Simulation summary

r²SCAN + spin-orbit coupling run on C18H17BrO4 (P-1) finished: valence spin splitting = 0.00 meV, valence spin splitting coefficient α = 0.00 eV Å, conduction spin splitting = 0.00 meV, conduction spin splitting coefficient α = 0.00 eV Å
r2SCAN meta-GGA run on BaAg4F12 (Im-3m) finished: volume = 17.4 Å³ per atom
r2SCAN meta-GGA run on HfCoZn (P-62m) finished: magnetic moment = 0.06 μB per atom
r²SCAN+U shifted to the HSE06 gap run on K3Ni2Cl7 (I4/mmm) finished: onset of direct absorption at 1 per μm = 4.17 eV, calculated onset above band gap = 0.32 eV, onset of direct absorption at 10 per μm = 4.31 eV, direct absorption at 589 nm = 0.00 per μm, efficiency of an ideal solar cell 0.5 μm thick by direct absorption = 0.0 %
r²SCAN+U run on Rb3AgNi2F9 (C2/m) finished: nearest neighbours (Ni–F) = 1.95 Å, nearest neighbours (Ag–F) = 2.14 Å, nearest neighbours (Rb–F) = 2.88 Å
r2SCAN meta-GGA run on Hf3TiIn2C2 (P3m1) finished: states at the Fermi level = 0.25 per eV per atom
r²SCAN+rVV10 run on C18H14O4S3 (P21) finished: mean Bader basin volume (C) = 10.8 Å³, mean Bader basin volume (H) = 6.3 Å³, mean Bader basin volume (O) = 19.3 Å³, mean Bader basin volume (S) = 13.1 Å³
r²SCAN+rVV10 run on PSF3 (thiophosphoryl trifluoride) (P21/c) finished: electron effective mass = 0.59 electron masses
r2SCAN meta-GGA run on TiNiPdIn (F-43m) finished: formation energy = -0.46 eV per atom
r²SCAN+rVV10 run on Tl3Tb2YTe6 (C2/m) finished: electron effective mass = 0.58 electron masses
r2SCAN meta-GGA run on ScMgZnSn (Pmmm) finished: electrons per atom (filled shells, Sc 3d) = 2.3, band centre from the Fermi level (filled shells, Sc 3d) = -1.79 eV, electrons per atom (filled shells, Zn 3d) = 10, band centre from the Fermi level (filled shells, Zn 3d) = -7.52 eV, electrons per atom (filled shells, Sn 5s) = 1.6, band centre from the Fermi level (filled shells, Sn 5s) = -7.95 eV
r2SCAN meta-GGA run on HfZrRh (Cmcm) finished: elastic constant (C11) = 234 GPa, elastic constant (C12) = 115 GPa, elastic constant (C13) = 110 GPa, elastic constant (C22) = 198 GPa, elastic constant (C23) = 112 GPa, elastic constant (C33) = 235 GPa
r2SCAN meta-GGA run on TaRu6Al5 (Cmmm) finished: calculated band gap with spin-orbit coupling = 0.00 eV
r²SCAN shifted to the HSE06 gap run on TmCu3S3 (R-3) finished: refractive index at long wavelengths = 2.79, electronic permittivity = 7.80, refractive index at 589 nm = 3.07, birefringence at long wavelengths = 0.113, birefringence at 589 nm = 0.179, onset of direct absorption at 1 per μm = 2.74 eV
r2SCAN meta-GGA run on FeCoB (Pnma) finished: mean Bader basin volume (Fe) = 9.3 Å³, mean Bader basin volume (Co) = 9.7 Å³, mean Bader basin volume (B) = 8.2 Å³
r2SCAN meta-GGA run on LaTiTaGe2 (I-4m2) finished: magnetic moment = 0.00 μB per atom
r2SCAN meta-GGA run on Zr2Cr3Mn (C2/m) finished: Curie temperature = 1230 K, mean field temperature = 2200 K, Curie Weiss temperature = -1880 K, magnon bandwidth = 645 meV
r2SCAN meta-GGA run on SnGeSiO6 (P312), recoil-free γ-ray resonance absorption by tin-119 finished: isomer shift against CaSnO3 or SnO2 (Sn) = -0.02 mm/s, quadrupole splitting (Sn) = 0.27 mm/s, field gradient Vzz (Sn) = -3.20 ×10²¹ V/m², field gradient's asymmetry (Sn) = 0.00
r2SCAN meta-GGA run on Sr3Rh4Ge4 (I-43m) finished: elastic constant (C11) = 170 GPa, elastic constant (C12) = 67.6 GPa, elastic constant (C44) = 39.4 GPa
HSE06 hybrid DFT run on Ba2MgV2Si4O14 (P1) finished: calculated least direct gap = 2.55 eV
r²SCAN + spin-orbit coupling run on Na6P4O10·4H2O (P-1) finished: valence spin splitting = 0.00 meV, valence spin splitting coefficient α = 0.00 eV Å, conduction spin splitting = 0.00 meV, conduction spin splitting coefficient α = 0.00 eV Å
r2SCAN meta-GGA run on Sr3Pd7Sb2 (P2/m), recoil-free γ-ray resonance absorption by antimony-121 finished: isomer shift against InSb (Sb) = 1.92 mm/s, quadrupole coupling (Sb) = 5.06 mm/s, field gradient Vzz (Sb) = -11.5 ×10²¹ V/m², field gradient's asymmetry (Sb) = 0.90
r²SCAN+rVV10 run on La3Sb2Te (Immm) finished: absorption of a small sphere in water (400 to 700 nm) = 11 μm²/μm³, absorption of a small sphere in water (700 to 1350 nm) = 6.2 μm²/μm³
r2SCAN meta-GGA run on V6MoIr (Amm2) finished: interband ε2 (3 eV) = 26, interband ε2 (5 eV) = 10